Calculated properties

Al2Pt3Ti (space group P-3m1, #164) | PET-OMat-S (machine-learned potential) | average volume per atom: 15.3 Å3/atom